{"formula": "TiAu9", "sg": "C2/m", "case": "In substituting for Au (site 2 of 5), 1 in 27", "xc": "GAM", "DOS within ~0.4 eV of EF [states/eV per atom]": 0.448}
{"formula": "Cr2NiTe4", "sg": "I4_1/amd, tetragonal", "case": "neutral Cr-on-Ni antisite defect (Cr_Ni), 28-atom host supercell", "xc": "GGA-PBEsol", "DOS within ~0.4 eV of EF [states/eV per atom]": 0.517, "DOS spin polarization near EF [%]": 27.44, "total spin magnetic moment of the cell [μB]": 24.88, "maximum atom-resolved spin moment [μB]": 3.402}
{"formula": "AgGeSiP3", "sg": "Cm", "xc": "MS0", "DOS within ~0.4 eV of EF [states/eV per atom]": 0.081}
{"formula": "1T-Se2Ti", "case": "Lu substitutional on Ti (Lu_Ti), doped with 11.1% lutetium", "xc": "rVV10", "DOS within ~0.4 eV of EF [states/eV per atom]": 0.284}
{"formula": "Al5CaRh", "sg": "P4/mmm, tetragonal", "case": "Na substitutional on Ca (Na_Ca), site fraction 1/4", "xc": "WC", "remark": "doubtful", "DOS within ~0.4 eV of EF [states/eV per atom]": 0.368}
{"formula": "cubic Nb3Sn", "case": "Au substitutional on Sn (Au_Sn), site fraction 1/8", "xc": "r2SCAN+SOC", "DOS within ~0.4 eV of EF [states/eV per atom]": 1.064}
{"formula": "Ge4SiC", "sg": "I-4m2", "xc": "GFN1-xTB (tight binding)", "DOS within ~0.4 eV of EF [states/eV per atom]": 0.075}
{"formula": "Sc4As2SeS", "sg": "P2/m", "case": "Br substituting for S, 1 in 4", "xc": "DFT-LDA", "DOS within ~0.4 eV of EF [states/eV per atom]": 0.454}
{"formula": "S3SeTaW", "sg": "P1, triclinic", "case": "Bi substitutional on Se (Bi_Se) (next to 2 Ta and 1 W), site fraction 1/4", "xc": "DFT-LDA", "DOS within ~0.4 eV of EF [states/eV per atom]": 0.396}
{"formula": "Ba2NbO6Ti", "sg": "P4/mmm, tetragonal", "xc": "GGA-PBEsol", "DOS within ~0.4 eV of EF [states/eV per atom]": 0.198}
{"formula": "Al3Ga2N3P2", "sg": "R3m, rhombohedral", "case": "Ge substitutional on P (Ge_P) (next to 1 Al and 3 Ga), site fraction 1/8", "xc": "optB86b-vdW", "DOS within ~0.4 eV of EF [states/eV per atom]": 0.113}
{"formula": "P7Ru12Sc2", "sg": "P-6, hexagonal", "xc": "r²SCAN", "DOS within ~0.4 eV of EF [states/eV per atom]": 0.491}
{"formula": "CoRh2S4", "sg": "Fd-3m, cubic", "xc": "DFT-LDA", "DOS within ~0.4 eV of EF [states/eV per atom]": 0.571}
{"formula": "Al5Co", "sg": "I4/mcm, tetragonal", "case": "neutral missing Co atom (V_Co), 24-atom host supercell", "xc": "r²SCAN", "DOS within ~0.4 eV of EF [states/eV per atom]": 0.315}
{"formula": "AgGa2Nb", "sg": "P4/mmm, tetragonal", "xc": "SOGGA", "DOS within ~0.4 eV of EF [states/eV per atom]": 0.334}
{"formula": "B36SbY17", "sg": "R-3m, rhombohedral", "xc": "HSE", "DOS within ~0.4 eV of EF [states/eV per atom]": 0.216}